formula; symmetry; system; theory; remark; result
lutetium iron germanide (LuFeGe₂); Cmcm; under biaxial strain of -4.5% in the (001) plane, other dimensions fixed; DFT (r2SCAN); -; calculated band gap E_g 0.00 eV
CoLiAs₂O₇; C2; -; PBE+U; -; "a 6.655 Å; lattice constant b 8.411 Å; lattice constant c 4.792 Å; cell angle beta (conventional cell) 103.1 degrees"
W-Co compound WCo₅; Cmmm; -; PET-OMat-S (machine-learned potential); -; volume per atom 11.4 Å³/atom
Ti-Nb-Fe-Ru compound Ti₆Nb₃FeRu₂; Cmmm; -; DFT (r2SCAN); -; "a 4.307 Å; lattice constant b 12.89 Å; lattice constant c 6.788 Å; theoretical density 7.260 g/cm3; mean nearest-neighbor separation 2.662 Å; shortest Ru–neighbor distance in the first coordination shell 2.598 Å"
BiSrPbSbO₆; F4̄3m; -; r²SCAN50; -; volume per atom 14.7 Å³/atom
La-Ir-Ga compound LaIr₂Ga₂; P4/nmm; -; r²SCAN+rVV10; -; volume per atom 18.7 Å³/atom
UOS (uranium oxysulfide); P4/nmm; -; PET-OMat-S (machine-learned potential); -; "elastic stiffness constant C44 58.01 GPa; VRH Poisson's ratio 0.282; polycrystalline longitudinal sound velocity 4.502 km s⁻¹; polycrystalline shear wave velocity 2.482 km s⁻¹; θ_D from the mean sound velocity 325.4 K"
PbZrF₆ (lead hexafluorozirconate); Cmme; -; HLE16; -; calculated band gap E_g 5.71 eV
titanium ruthenium iridium silicide (TiRuIr₂Si₅); P3m1; -; WC; -; DOS within ~0.2 eV of E_F 0.496 states/eV per atom
In3Sc2P5; R-3m; -; DFT (r2SCAN); -; "theoretical density 4.862 g/cm3; mean nearest-neighbor separation 2.710 Å; a 3.854 Å; lattice constant c 46.93 Å; average Sc-site bond length (6 nearest neighbors) 2.696 Å"
calcium tantalum oxide (Ca₂TaO₃); Immm; at 4 gigapascals; DFT (r2SCAN); -; DOS within ~0.2 eV of E_F 0.381 states/eV per atom
Ba3CdO4; Cmmm; -; DFT (r2SCAN); -; volume per atom 19.5 Å³/atom
yttrium scandium aluminum nitride (Y₂ScAlN₄); C2/m; -; PBE0; -; calculated band gap E_g 1.96 eV
GdAsO₄ (gadolinium arsenate); I4₁/a; with the lattice vectors of GdTaO₄; DFT (PBEsol); -; "mean nearest-neighbor separation 1.836 Å; average As-site bond length (4 nearest neighbors) 1.723 Å"
lutetium indium chloride (LuInCl₆); C2/c; -; PET-MAD-S 1.6+D3(BJ) (machine-learned potential); -; E_form -2.04 eV per atom
AlSCl; R3m; -; HSE06+BSE; -; "binding energy of the first direct exciton 0.790 eV; excitation energy of the lowest-lying bright excitonic state 4.504 eV; refractive index at 589 nm including excitonic effects 2.071"
C₃H₅N₅; P2₁/c; at 1 gigapascals; HSE06+D3(BJ); -; calculated lowest direct band-gap energy E_dir 4.974 eV
tin platinum sulfide (SnPtS₄); Pma2; -; MVS; -; CBM effective mass 0.76 m_e
CaCuZn2Se4; I-42m; +2.4% uniaxial strain along [110]; SCAN+rVV10; doubtful: the average over energy may be far from the value at the Fermi level itself, and can even change the other way; DOS within ~0.2 eV of E_F 0.951 states/eV per atom
Nb-Ru-Co-Al compound NbRuCoAl; Pmmm; -; DFT (PBEsol); -; E_form -0.41 eV per atom
Sr₂Ba₂Mg₂P₂BiSb; Cm; -; PET-MAD-S 1.6 (machine-learned potential); -; E_form -1.12 eV per atom
Y-Ir-Pd compound Y₂IrPd₃; R3̄m; at 4 gigapascals; HISS; -; volume per atom 17.9 Å³/atom
Zr-Ag compound ZrAg₅; P4/mmm; -; EAM (force field); -; "elastic stiffness constant C44 51.74 GPa; VRH Poisson's ratio 0.381; polycrystalline longitudinal sound velocity 3.729 km s⁻¹; polycrystalline shear wave velocity 1.636 km s⁻¹; θ_D from the mean sound velocity 209.1 K"
yttrium scandium gallium nitride (YSc₄GaN₆); P3m1; with the lattice vectors of YSc₄InN₆; hybrid DFT (HSE06); -; B_0 172 GPa